Simulation summary

NaInGe (F-43m), Cd substituting for Na, 1 in 8; DFT-PBEsol; density of states within about 0.4 eV of the Fermi level 0.174 states/eV per atom
LaYCu2Si2, (11-20) surface slab, about 8 Å thick (on the ordered crystal's own axes), with Au for the outermost Cu; DFT-HSE06; density of states within about 0.2 eV of the Fermi level 0.294 states/eV per atom
SrCaZn2Si2 (P-3m1), neutral Si vacancy, 24-atom cell, from the pure elements; DFT-HSE06 (remark: doubtful: it includes the strain energy of another functional's geometry); defect formation energy 2.2 eV
Hf5Sb4 (I4/m, no. 87); DFT-r2SCAN; lattice constant a 10.93 Å; lattice constant c 3.790 Å; density 10.12 g/cm³; mean distance to the nearest neighbour 2.916 Å; mean distance from Hf to its 12 nearest neighbours 3.218 Å
Tl5Br4I (I4/mmm, no. 139); DFT-HSE06; calculated smallest direct gap 2.462 eV
InAl3B2As6 (P1), Zn substituting for B (site 1 of 2), 1 in 8; DFT (LDA) (remark: doubtful: it includes the strain energy of another functional's geometry); substitution energy -2.0 eV
Zr2BN (Cmcm, no. 63); HSE12s; density of states within about 0.2 eV of the Fermi level 0.255 states/eV per atom
La4Ir3Cu (Pmm2), neutral Cu-on-Ir antisite (site 2 of 3), 32-atom cell; MS-PBEl; density of states within about 0.4 eV of the Fermi level 0.620 states/eV per atom
NaScIn2Cl6 (R3), neutral Sc-on-In antisite (site 1 of 2), 30-atom cell, from the pure elements; DFT-r2SCAN; defect formation energy -0.6 eV
ScIn2AlN4 (Amm2, no. 38), Ti_Sc, 1 in 4; DFT-HSE06 (remark: doubtful: it includes the strain energy of another functional's geometry); substitution energy 0.9 eV
NiV2F12 (P-1), neutral Ni-on-V antisite, 45-atom cell; DFT-HSE06; calculated widest gap near the Fermi level 1.223 eV; calculated gap between filled and empty levels 0.327 eV; net spin moment of the cell 7 μB; largest spin moment on one atom 2.323 μB
Cs3PtO4 (I4/mmm, no. 139), Se_O, 1 in 16; DFT-HSE06 (remark: doubtful: the cells may differ in a second way, such as a distortion that only some of them made, so their differences needn't come from the stated change); substitution energy 0.8 eV
In2Ga4P5As (P3m1, no. 156), Pb_Ga (site 2 of 4), 25% Pb; revPBE0; calculated widest gap near the Fermi level 0.498 eV; calculated gap between filled and empty levels 0.000 eV
Cs4Au2Cu2TeSe2S (P1, no. 1); DFT-r2SCAN; energy of formation -0.9 eV per atom
CdSbO2F (P21/m, no. 11), freestanding sheet, 1 layer; HSE06+D3; ionization potential 6.8 eV
Ti4RhAg(110) surface (P4/mmm, no. 123), 8.5 Å film; vdW-DF3-opt2 (remark: doubtful: it includes the strain energy of another functional's geometry); surface energy 2.2 J/m²